* NaSr2MnH6 (space group Fm-3m): r2SCAN Vzz at the Na nucleus 0.00 ×10²¹ V/m², Vzz at the Sr nucleus 0.00 ×10²¹ V/m², Vzz at the Mn nucleus 0.00 ×10²¹ V/m², Vzz at the H nucleus 0.87 ×10²¹ V/m², H quadrupolar asymmetry parameter ηQ 0.00, abs(CQ) for H 0.060 MHz
* tetragonal La₃Y₂Mg (space group No. 123): r2SCAN Vzz at the Y nucleus 4.09 ×10²¹ V/m², Y quadrupolar asymmetry parameter ηQ 0.00, Vzz at the Mg nucleus -0.07 ×10²¹ V/m², Mg quadrupolar asymmetry parameter ηQ 0.00, abs(CQ) for Mg 0.339 MHz, highest ν_NQR(Mg) 0.102 MHz